monoclinic WMoS2Se2 (P2/m, monoclinic) by LDA (remark: doubtful: it includes the strain energy of another functional's geometry) -> excess enthalpy over a mechanical mixture of Pnnm WSSe and Pnnm MoSSe -1.803 meV per atom